We ran r2SCAN meta-GGA on MgAgSb in F-43m and found that its theoretical density is 5.71 g/cc and its E_coh is 2.63 eV atom⁻¹.
We ran r2SCAN meta-GGA on Rb2Cu2TiS4 in P42/mcm and found that its heat of formation is -1.24 eV atom⁻¹.
We ran r2SCAN+rVV10 on KTeSe in I-42d and found that its magnetic moment per atom is 0.00 μB per atom.
We ran r2SCAN, from the optical spectrum on ScHfN2 in I41/amd and found that its plasma frequency of the Drude term is 6.77 eV.
When Cs2LiAlCl6 in Fm-3m is calculated with PBEsol, of the electrons alone, the refractive index is 1.770 and the birefringence is 0.000.
We ran r2SCAN+D4, harmonic on Ta2O3Cl4 in C2/m and found that its lowest Γ-point optical phonon frequency (r2SCAN, negative if imaginary) is 49 cm⁻¹, its max. phonon frequency at q = 0 (r2SCAN, without NAC) is 837 cm⁻¹, its lowest r2SCAN phonon frequency at zone-boundary points q = G/2 (negative if imaginary) is 8 cm⁻¹, its wavenumber of the largest imaginary mode at the r²SCAN level (written as negative, 0 if absent) is 0 cm⁻¹, its upper limit of the r2SCAN phonon spectrum is 983 cm⁻¹ and its mean vibrational frequency from the r²SCAN functional is 266 cm⁻¹.
When ScTeCl in Pmmn (gap: HSE06, wavelength: 589, thickness: 500) is calculated with r2SCAN with spin-orbit coupling, by independent particles and with the shift to HSE06's gap, where absorption reaches 1 per μm (remark: by direct transitions alone, 0.48 eV above the indirect gap), the E(α = 1 μm⁻¹) with SOC is 1.55 eV.
When ReO3-type scandium trifluoride is calculated with HSE06 hybrid DFT, the calculated bandgap energy is 8.80 eV.